Simulation summary

- methylated a-SiO₂ representing SiOCH, with surface densities of 2.8 nm⁻² for Si-CH₃ and 1.4 nm⁻² for OH, reaction O-H* + Ru(EtCp)(NC4H4) → O-Ru(EtCp)* + pyrrole (Ru(EtCp)(NC4H4) = (ethylcyclopentadienyl)(pyrrolyl)ruthenium), 1.45 nm² periodic slab model: r2SCAN+rVV10 (remark: one patch of a glass that a learned potential made; the slab may have a lower form) Bader charge of the reacting O atom at the transition state -1.56 e, Bader charge of the reacting H atom at the transition state 0.53 e, Bader charge of the reacting Ru atom at the transition state 0.77 e, Bader charge of the reacting N atom at the transition state -1.21 e
- In₂O₃ in the amorphous phase, In atom (with a share of the trapped electrons; neighbours O at 2.07, 2.13, 2.14 and 2.40 Å; nearest metal In at 2.85 Å; 2.9 Å from the defect) at interstitial H (charge -1; as a hydroxyl; nearest metals In at 2.7 Å, In at 2.8 Å, In at 2.9 Å, In at 3.0 Å and In at 3.1 Å): LAK on r2SCAN geometries (remark: such values missed their lab check, which had only other elements; a learned potential made the glass; it may ionize in a larger cell; metals trap two of the electrons, and in HSE06 such forms are almost never as stable as charge +1) quadrupole coupling C_Q of ¹¹⁵In 343 MHz, field-gradient asymmetry η 0.29
- a free-standing (010) film of 6 cation layers cut from monoclinic (P21/c) Hf0.5Zr0.5O2, Hf and Zr in alternate planes, with 1 × (O replaced by 2 Cl) on each face per 27 Å² cell: r2SCAN+rVV10 (remark: not checked against measurements) spacing between cation layers 1 and 2 (counted from the face with the higher vacuum level) 2.618 Å, spacing between cation layers 2 and 3 (counted from the face with the higher vacuum level) 2.605 Å, spacing between cation layers 3 and 4 (counted from the face with the higher vacuum level) 2.609 Å, spacing between cation layers 4 and 5 (counted from the face with the higher vacuum level) 2.601 Å, spacing between cation layers 5 and 6 (counted from the face with the higher vacuum level) 2.672 Å
- one O2 molecule on free-standing monolayer 1H-MoS2 with one S vacancy in the upper face: HSE06-D3(BJ) on r2SCAN+rVV10 geometries (remark: r2SCAN+rVV10 missed its lab check on the few such cases measured; the molecule can also react with the sheet) adsorption energy (in its physisorption well on the upper side, negative if bound) -0.157 eV
- WNiP (P6̄2m), r²SCAN geometry: LAK + Boltzmann transport with a constant mean free path (remark: the same calculation in r2SCAN missed its lab check) apparent carrier density from the size of the mean Hall coefficient at 295 K 1.42 ×10²² cm⁻³, Hall mobility at 295 K per nm of mean free path 2.79 cm²/(V s)
- amorphous Al2O3 with 7.2 OH per nm², MoCl5 adsorbed on a full inhibitor layer of pivalic acid (bound by tBuCOOH + OH* → C5H9O2* + H2O; 3.6 per nm²), less one molecule per cell,, 1.11 nm² cell: HSE06-D3(BJ)//r2SCAN+rVV10 (remark: not checked against measurements; one patch of a glass that a learned potential made; the slab has a lower form) molecular adsorption energy (negative if bound) -0.95 eV
- gas-phase dissociative electron attachment e⁻ + Co(CO)2(NO)(NCMe) → Co(CO)(NO)(NCMe)⁻ + CO, NCMe: acetonitrile: r2SCAN-D4//ωB97X-D3(BJ) (remark: not checked against measurements) thermochemical threshold energy at 0 K 0.81 eV
- Ru_4 on fully CH₃-terminated Si(111) (one CH₃ on each top Si atom), minimum-energy configuration found, non-reacted with the surface: PBEsol (remark: the same calculation in r2SCAN+rVV10 missed its lab check; may include a change of the surface itself; an atom lies within the surface; includes the cost of raising sunken adatoms to the surface) binding energy per atom against isolated adatoms (positive if bound) -2.39 eV
- 4H-SiC (P6₃mc), N interstitial defect neighboring a H interstitial defect, 4H polytype, charge +1, Cs symmetry, local vibrational mode: the 3rd highest of 5, mainly a stretch of C-N: r²SCAN share of the mode's kinetic energy (on a C 1.09 Å from the defect's H) 0.52, share of the mode's kinetic energy (on the defect's N) 0.46, angle of the motion from the c axis (for the defect's N) 69 degrees
- CoCp(CO)2 adsorbed on β-Si3N4(0001) with 6.0 NH2 and 6.0 NH per nm², 0.67 intact molecules per nm²: HSE06-D3//r2SCAN+rVV10 (remark: not checked against measurements) adsorption energy (negative if bound) -0.58 eV
- clean TiN(100) slab, C atom (bonded to 3 H and N; one of 8 alike) of intact adsorbed Zr(NMe2)4, surface coverage 0.86 nm⁻²: PBEsol ΔSCF on r2SCAN+rVV10 geometries (remark: its lab check passed, but had no case like this; the hole is probably overscreened in this small cell) core-level C 1s binding energy (from the Fermi level, calibrated to one measured line) 286.45 eV
- Hf2In5 (P4/mbm), r2SCAN structure: r²SCAN ballistic conductance per area (across the (001) plane) 0.549 ×10¹⁵ S/m², ballistic conductance per area (across the (100) plane) 0.217 ×10¹⁵ S/m², ballistic conductance per area (across the (110) plane) 0.206 ×10¹⁵ S/m², ballistic conductance per area (across the (101) plane) 0.531 ×10¹⁵ S/m², ballistic conductance per area (across the (111) plane) 0.514 ×10¹⁵ S/m²
- amorphous InZnO_x (In/Zn = 1/3), Zn atom (neighbours O at 1.96, 1.96, 2.04 and 2.10 Å; H at 1.73 Å; nearest metal Zn at 2.85 Å; 1.73 Å from the defect) at interstitial H (charge 0; as H on metal; nearest metals Zn at 1.7 Å, Zn at 2.1 Å, Zn at 2.8 Å, Zn at 3.0 Å and Zn at 3.1 Å): r²SCAN (remark: a learned potential made the glass; the structure isn't a minimum in HSE06; the isotropic part lacks core polarization; this form is never the stable one in HSE06) isotropic ⁶⁷Zn hyperfine coupling -38.1 MHz, principal ⁶⁷Zn hyperfine value (smallest in size) -13.7 MHz, principal ⁶⁷Zn hyperfine value (middle in size) -43.9 MHz, principal ⁶⁷Zn hyperfine value (largest in size) -56.7 MHz
- B-doped rocksalt Al₀.₇₅Sc₀.₂₅N with 2.08% of the cation sites substituted, zero external stress, random alloy modelled by one Al₃₅Sc₁₂BN₄₈ SQS: r2SCAN+rVV10 (remark: not checked against measurements) lattice constant a 4.173 Å
- wurtzite GaN with Li on 12.5% of the cation sites and Hf on 25% of the cation sites, stress-free, one quasi-random Ga30Hf12Li6N48 cell, single domain: PBEsol (remark: the same calculation in r2SCAN+rVV10 missed its lab check) piezoelectric constant d33 34.6 pm/V, piezoelectric constant d31 -11.3 pm/V, piezoelectric constant d15 -2.7 pm/V, piezoelectric constant d33,f of a clamped film (along c) 18.94 pm/V
- the reaction Al(acac)Cl* → AlCl* + acac* on Al/Ir-terminated IrAl(110), acac: acetylacetonate: rev-vdW-DF2 (remark: this method missed its lab check; DFT didn't follow the whole path) activation barrier from the adsorbed reactant 1.43 eV